Simulation summary

KAu11Ga20 (P4mm) by r²SCAN+rVV10 => density 9.81 g/cm³, energy above competing phases 20 meV/atom, cohesive energy 3.45 eV/atom, states at Fermi level 0.27 per eV per atom